Simulation summary

Crystal & Space group & Case & Functional & Result & experiment \\
\hline
Ca2SrWO6 & C2/m & - & r2SCAN & energy of formation -2.95 eV/atom & - \\
Ba$_{3}$La & Fm$\bar{3}$m & - & MS2 & density of states within about 0.2 eV of the Fermi level 1.144 states/eV per atom; mean Fermi velocity 3.093 10⁵ m/s & - \\
GeIrTa & F$\bar{4}$3m & +2% equibiaxial strain in (110), other strain components zero & HISS & calculated smallest direct gap 2.735 eV & - \\
stannite Ag$_{2}$GeS$_{4}$Zn & - & - & HSE06 & calculated smallest direct gap 1.734 eV & band gap = 2.5 eV (tetragonal) \\
BCsN$_{2}$Na$_{2}$ & I4/mmm & - & LDA & volume 15.6 Å³/atom & - \\
BiInSb$_{2}$Te$_{6}$ & R3m & - & HSE06+D3(BJ) & calculated band gap 0.28 eV & - \\
wurtzite BeSe & - & - & HSE06+D3(BJ) & calculated smallest direct gap 5.046 eV & BeSe (zincblende, F-43m): smallest direct gap = 5.5 eV (direct gap at zone centre) \\
BaCuSn$_{3}$ & I4mm & +1% equibiaxial strain in (100), other strain components zero & MACE-MPA-0 (machine-learned potential) & lowest optical phonon at the zone centre (negative if imaginary) 55.76 cm⁻¹ & - \\